crystal, space group, case, method, remark, result
orthorhombic Fe₂ZrO₅, Cmcm, "neutral Fe vacancy (V_Fe), 48-atom cell, from the pure elements", HSE, doubtful: it includes the strain energy of another functional's geometry, E_f 7.97 eV
IrRhNi₂Al₄, -, "slab cut parallel to the (112̄0) plane, about 8 Å thick ({110} on the underlying cubic axes), with Co for the outermost Al", GGA-PBEsol, -, vacuum work function 5.08 eV
Sc3GeN, Cmcm, "Hf substituting for Sc (14-fold site), 1 in 18", HSE, -, ΔE_sub 0.07 eV
orthorhombic CoPtGeSi, Pmc2₁, "Fe atom occupying a Co lattice site (Fe_Co), 1 in 8", optPBE-vdW, -, DOS near EF (about ±0.4 eV) 0.322 states/eV per atom